First-principles data

ScNi2P2 in I4/mmm, No. 139 was studied in r2SCAN, where its magnetic moment per atom equals 0.0 μB/atom.